Calculated properties

a-La2Si2O7, C interstitial, mean value for the sites sampled
functional: DFT-HSE06
remark: this method missed its lab check; a learned potential made the glass
vertical level position in the gap measured from EV, charge change -2 to -1: 2.45 eV
vertical trap depth below the conduction band edge for q = -2 → -1: 3.38 eV
vertical level position in the gap measured from EV, charge change -3 to -2: 2.07 eV
vertical trap depth below the conduction band edge for q = -3 → -2: 3.83 eV
vertical level position in the gap measured from EV, charge change -3 to -4: 5.36 eV
vertical trap depth below the conduction band edge for q = -3 → -4: 0.54 eV